First-principles data

compound & case & theory & remark & initial-state Zn 1s binding-energy shift (relative to its element's mean in the defect-free film) [eV] \\
\hline
amorphous InGaZnO4 & Zn atom (neighbours O at 1.91, 1.93, 1.96 and 2.03 Å; nearest metal Ga at 2.92 Å), defect-free, quenched sample 3 & DFT (r2SCAN) & not checked against measurements; a learned potential made the glass & -0.41 \\